DFT results

Calculations on Pb4PoS3 (No. 38) with r2SCAN+rVV10 yield a m_e* of 0.22 mₑ.
Calculations on pyrite-type NiS2 (Pa-3) with r2SCAN meta-GGA yield a m_e* of 1.80 mₑ.
With r2SCAN meta-GGA, we obtain for KNa2AlO3 (Pnma) a m_e* of 0.44 mₑ.
With r2SCAN+rVV10, we obtain for SnON (No. 12) a m_e* of 0.80 mₑ.